Calculated properties

## Mn substituting for Al at the Σ3 (112)[1-10] symmetric tilt grain boundary of L1₂ Al3Sc, areal solute density 0.61 atoms/nm²
LDA + Landauer transport results
remark: the same calculation in r2SCAN missed its lab check on pure metals' clean boundaries; what a magnetic solute adds depends strongly on the functional; may not be converged
impurity-induced excess boundary resistance (resistance × area): 0.080 fΩ m²
area-specific resistance: 1.82 fΩ m²
mean electron reflectivity: 50.5 %
Landauer–Büttiker conductance per unit area: 0.2782 ×10¹⁵ S/m²

## amorphous SiO2 with an OH coverage of 4.1 nm⁻², etch step (*O)3SiF + HF(g) + NH3(g) → (*O)2SiF2 + *OH + NH3(g) (HF breaking the Si-O back bond, with NH3 as the proton's relay), site with one Si atom initially bonded to one F (1.59 Å) and three O (1.60, 1.63, 1.63 Å), 1.45 nm² surface cell
transition-state theory on ωB97M-V//r2SCAN+rVV10 with a CCSD(T) cluster correction results
remark: r2SCAN+rVV10 missed its lab check on barriers; one patch of a glass that a learned potential made; one site of one small amorphous model; the reference surface relaxed to a lower form; the surface is metastable, as it has a lower form
log10 of the rate constant (s⁻¹) from the adsorbed state at 25 °C: 4.7
log10 of the rate constant (s⁻¹) from the adsorbed state at 250 °C: 8.4
log10 of the rate constant (s⁻¹) from the adsorbed state at 600 °C: 10.4

## GaN (No. 186), Ca substituting for Ga at an a-type threading edge dislocation (TED), Burgers vector 1/3⟨11-20⟩, line along [0001], glide plane (1-100), core structure: 8 ring, one defect per 10.4 Å of line
dielectric-dependent r2SCAN hybrid on r2SCAN geometries results
remark: the same calculation in r2SCAN missed its lab check in Si; the clean core has a lower form, which was corrected for; the core shifts or is rebuilt, so it depends on the defects' spacing
defect–dislocation binding energy for q = -1, positive for attraction: 3.37 eV

## amorphous phase of Y2Si2O7, reaction Y-O + NH3 → Y-NH2 + H-O of one molecule with one Y-O bond, site-averaged over 3 representative bonds
rev-vdW-DF2 on r2SCAN+rVV10 geometries results
remark: the same calculation in r2SCAN+rVV10 missed its lab check on reaction energies; a learned potential made the glass; the search is unsure in glasses with a metal; at some sites the attacked bond doesn't fully break
energy of the product minus that of the free molecule plus the empty glass: 1.69 eV

## amorphous 1:2:1 indium-gallium-zinc oxide, O atom (bonded to 2 In and 1 Ga at 1.82 to 2.09 Å), pristine structure from quench run 8
HSE06 on r2SCAN geometries results
remark: such values missed their lab check; a learned potential made the glass
¹⁷O quadrupolar coupling constant C_Q: 5.41 MHz

## ZnO, layered hexagonal, buckling suppressed by constraint, Be dopant on 8.33% of cation sites, in-plane cell vectors of the wurtzite phase's (0001) plane scaled by +1% biaxial strain, one special quasi-random Zn44Be4O48 cell
r2SCAN+rVV10 results
average volume per cation: 21.49 Å^3
ratio of the c to the a lattice parameter: 1.500
mean in-plane stress (tensile positive): -13.4 GPa

## elementary reaction cyclo[CH(SiI2)CHCHCHCH]_ads → cyclo[CH(SiI)CHCHCHCH]_ads + I_ads over Si-terminated hex-MoSi2(10-11)
rev-vdW-DF2 results
remark: this method missed its lab check; the surface itself rearranges; the saddle has no imaginary mode on a rigid slab; the barrier may be too low, as DFT didn't follow the whole path
energy barrier for the surface reaction from the adsorbed initial state: 0.15 eV

## a-Al2O3-coated a-InGa3Zn2O8, N on O's site with added H (charge +4; spin moment 2 μB; 0.4 Å into the amorphous InGa3Zn2O8 from the interface; nearest its centre are O at 1.3 Å, Al at 1.9 Å and O at 1.9 Å) in a stack
PBEsol on HSE06 geometries results
remark: atoms' shifts narrowly missed their lab check; one small model of the interface; includes a wider rearrangement of the stack; an unsure alignment
initial-state O 1s XPS shift produced by the defect at a single atomic site 3.9 Å from its center: -0.04 eV
initial-state Ga 2p XPS shift produced by the defect at a single atomic site 4.0 Å from its center: 1.11 eV
initial-state O 1s XPS shift produced by the defect at a single atomic site 4.5 Å from its center: 0.10 eV
initial-state Al 2p XPS shift produced by the defect at a single atomic site 4.5 Å from its center: 0.66 eV
initial-state O 1s XPS shift produced by the defect at a single atomic site 4.8 Å from its center: 1.34 eV

## baddeleyite (ZrO2), N-La pair (N_{O}–La_{Zr}), charge +3, spin 1/2, on the O site with 3 Zr at a mean 2.09 Å, about C1 symmetry, nucleus: Zr with 7 O at 2.04 to 2.31 Å, 3.08 Å from the atom with the most spin
HSE06 results
⁹¹Zr nuclear quadrupole coupling constant (NQCC): -35.9 MHz
asymmetry parameter of the electric-field-gradient (EFG) tensor: 0.39
local spin population from Voronoi analysis: 0.010 electrons
s-orbital spin population in the atom's PAW sphere: 0.003 electrons
p-orbital spin population in the atom's PAW sphere: 0.001 electrons
d contribution to the site's PAW-sphere spin magnetisation: 0.005 electrons

## elementary step CH3CH2I* → C2H5* + I* on EtCp-covered Ir(111) (1.9 EtCp nm⁻²), periodic surface cell of 1.61 square nanometres
harmonic transition-state theory on optB88-vdW//rev-vdW-DF2 results
remark: the same calculation in rev-vdW-DF2 missed its lab check on clean surfaces' barriers; further bonds break past the saddle
log10(kf/s⁻¹) at 200 °C: 9.1
log10(kf/s⁻¹) at 300 °C: 9.7
log10(kf/s⁻¹) at 400 °C: 10.2
log10 of the reverse rate coefficient in s⁻¹ per surface site at 300 °C, for unit coverages of the reacting species: -0.8

## Ge dangling bond (backed by two Si and one Ge) with added OH near the interface of SiO2 on relaxed Si0.25Ge0.75(001), 0.9 Å from interface 1 on the Si0.25Ge0.75 side
TASK results
remark: one site in one model; one charge is only metastable; a lower structure may be missing; the passivant also bonds to other atoms; its rebonding leaves an atom further out short of a bond; the same calculation in HSE06 missed its lab check
thermodynamic charge-state transition energy (+2/+1) from the valence band top of Si0.25Ge0.75: -0.40 eV
thermodynamic charge-state transition energy (+2/0) from the valence band top of Si0.25Ge0.75: -0.77 eV
thermodynamic charge-state transition energy (+1/0) from the valence band top of Si0.25Ge0.75: -1.14 eV

## amorphous gallium zinc oxide with an atomic Ga:Zn ratio of 5:1, O atom (bonded to 3 Ga; 3.93 Å from the defect) at an O vacancy with one H 2.0 Å away (charge -1; as H on metal; the missing O was bonded to 3 Ga; the metals nearest to the vacant site are Ga at 1.2 Å, Ga at 1.5 Å, Ga at 2.9 Å, Ga at 3.3 Å and Ga at 3.5 Å)
LAK on r2SCAN geometries results
remark: such values missed their lab check; a learned potential made the glass; metals trap two of the electrons; includes a lasting rearrangement of the glass
¹⁷O quadrupolar coupling constant C_Q: 5.62 MHz

## ZrC (No. 225), Cr-on-Zr substitution
r2SCAN results
Bader charge on Cr: 1.34 e
local magnetic moment on Cr: 2.46 Bohr magnetons
defect relaxation volume: -6.2 Å^3
closest Cr-C contact: 2.32 Å

## MoO2Cl2 adsorbed on AlN(10-10), with one OH on each top Al and one H on each top N, coverage 1.08 per nm², intact
r2SCAN+rVV10 results
remark: the surface is metastable, as it has a lower form
Bader net charge on the adsorbed molecule or its fragments: -0.12 e
change in vacuum level on adsorption: 1.21 eV

## gas-phase protolysis NbH3Cp2 + N2H4 → NbH2(NH2NH)Cp2 + H2
ωB97M-V//ωB97X-D3(BJ) results
remark: this method missed its lab check on transition metals' reaction enthalpies
enthalpy change of the reaction at 298 K: 33.9 kJ/mol
Gibbs free energy change for the reaction at 100 °C and 1 bar: 47.1 kJ/mol
Gibbs free energy change for the reaction at 200 °C and 1 bar: 50.2 kJ/mol
Gibbs free energy change for the reaction at 300 °C and 1 bar: 52.9 kJ/mol
Gibbs free energy change for the reaction at 400 °C and 1 bar: 55.3 kJ/mol

## zinc-blende BAs, Pt interstitial, in the lowest-energy configuration along its migration path
HSE06 results
remark: not checked against measurements
relaxation volume in charge state 0: 23.8 Å^3

## amorphous 2:1:3 indium-gallium-zinc oxide, O atom (neighbours Ga at 1.79 Å (which has 4 O), In at 2.15 Å (6 O), In at 2.16 Å (6 O); 3.67 Å from the defect) at an O vacancy (charge 0; the missing O was bonded to 1 In and 2 Zn; nearest metals In at 1.2 Å, Zn at 2.3 Å, Zn at 2.4 Å, In at 3.0 Å and Zn at 3.1 Å), broadening = 1 eV, energy calibrated to expt. ZnO peak
r2SCAN with half a core hole results
remark: not checked against measurements; a learned potential made the glass; includes a lasting rearrangement of the glass
O K-edge absorption cross section at the 1st of 2 peaks: 1.04 Mb
O K-edge XAS peak cross-section (peak 2 of 2): 1.04 Mb

## monoclinic HfO2 (P21/c), Mg on Hf's site next to Y on Hf's site, charge 0, spin 1/2, about C1 symmetry, nucleus: O with 3 Hf at 2.06 to 2.12 Å, 2.56 Å from the atom with the most spin
HSE06 results
¹⁷O A_iso: -8.57 MHz
A_dip(¹⁷O) (A∥ = A_iso + 2A_dip): -8.10 MHz
oxygen-17 quadrupole coupling constant (QCC): -0.96 MHz
asymmetry parameter of the electric-field-gradient (EFG) tensor: 0.57
local spin population from Voronoi analysis: 0.044 electrons
s-orbital spin population in the atom's PAW sphere: 0.001 electrons

## Si2Cl6 on Ni/Si-terminated NiSi(111) with 1.3 iPr-amd nm⁻² preadsorbed, 1.54 nm² cell, iPr-amd: N,N'-diisopropylacetamidinate
RPBE//rev-vdW-DF2 results
remark: the same calculation in rev-vdW-DF2 missed its lab check on clean surfaces
energy of adsorption (negative = exothermic): 0.29 eV

## amorphous 4:2:3 indium-gallium-zinc oxide, Zn atom (bonded to 4 O; 3.45 Å from the defect) at an O vacancy (charge 0; the missing O was bonded to 1 In, 1 Ga and 2 Zn; nearest metals Ga at 1.5 Å, Zn at 1.7 Å, Zn at 2.1 Å, In at 2.4 Å and Zn at 3.4 Å)
r2SCAN results
remark: such values missed their lab check; a learned potential made the glass
⁶⁷Zn quadrupolar coupling constant C_Q: 6.8 MHz
EFG tensor asymmetry: 0.35

## adsorbed Mn monomer on compressively strained Cu(110) (3%, biaxial)
transition-state theory on r2SCAN+rVV10 results
remark: not checked against measurements; the prefactor is assumed, and may be tenfold off; only a scale, as the barrier is under 3 kT
kex per path, adatom ↔ surface atom (T = 400 °C): 1.3e+11 s⁻¹

## 1L-WS2, one impact of a neutral 25 eV H atom, normal incidence, impact line 0.49 Å from a top S atom and 1.42 Å from a W atom 1.6 Å below the top, slab at 0 K, at peak force on the projectile
r2SCAN results
remark: not checked against measurements; the pseudopotentials make the closest collision's repulsion too low; one trajectory, not a mean
potential energy U, with U = 0 for the slab at rest and the projectile infinitely far away: 23.14 eV

## Ge(111), with one H on each top Ge atom, etch step (*Ge)3Ge(OH) + H2O(g) + H2O(g) → (*Ge)2Ge(OH)2 + *GeH + H2O(g) (H2O breaking the Ge-Ge back bond, with a second H2O as the proton's relay), 1.25 nm² cell
transition-state theory on HSE06-D3(BJ)//r2SCAN+rVV10 with a ωB97M-V cluster correction results
remark: r2SCAN+rVV10 missed its lab check on barriers
log10 of the rate constant in s⁻¹ for reaction from the adsorbed state at 25 °C: -35.8
log10 of the rate constant in s⁻¹ for reaction from the adsorbed state at 250 °C: -15.7
log10 of the rate constant in s⁻¹ for reaction from the adsorbed state at 600 °C: -5.0

## reaction Ti(CH3)2Cp2* → Ti(CH2)(CH3)Cp2* + H* on Si-terminated C54-TiSi2(111) precovered with 8.8 Si per nm², periodic surface cell of 1.82 square nanometres
RPBE//rev-vdW-DF2 results
remark: the search may have missed a lower arrangement of the layer; only an estimate, as no saddle converged
transition-state level on the energy profile, with the gas-phase reactant as zero: 1.14 eV
transition-state energy relative to that on the clean surface, both referenced to the gas phase: -0.05 eV